Calculated properties

- AlW2Ta (Fm-3m, no. 225): LDA (remark: doubtful: it includes the strain energy of another functional's geometry) E_form 0.1 eV per atom
- AlCo7 (Fm-3m, no. 225), ε_biax = +2.25% in the (001) plane, all other strains zero: AM05 total magnetic moment per atom 1.2 Bohr magnetons per atom